First-principles data

Aluminum-site scandium adjacent to nitrogen-site carbon (Sc_Al–C_N) in wurtzite AlN in P6_3mc, no. 186 (q = 0, S = 1/2, approximately C_3v symmetry) was studied in PBEsol on HSE06 geometries, where its net spin on all the Al atoms equals 0.05 electrons, its net spin on all the C atoms equals 0.62 electrons, its net spin on all the N atoms equals 0.20 electrons and its net spin on all the Sc atoms equals 0.13 electrons.
Within PBEsol on HSE06 geometries, aluminum-site lanthanum adjacent to aluminum-site hafnium (La_Al–Hf_Al) in α-Al2O3 (charge state +2, total spin 1/2, approximate point group C1) is found to have a net spin on all the Al atoms of 0.00 electrons, a net spin on all the Hf atoms of 0.00 electrons, a net spin on all the La atoms of 0.04 electrons and a net spin on all the O atoms of 0.96 electrons.